{"formula": "FeGa2S5", "sg": "Pmn2_1", "xc": "r2SCAN+rVV10", "crystal density [g/cm^3]": 3.94, "cohesive energy (E_coh) [eV/atom]": 3.88}
{"formula": "Zr9C8Sb2", "sg": "R-3m", "xc": "r2SCAN meta-GGA", "net magnetization [μ_B/atom]": 0.00}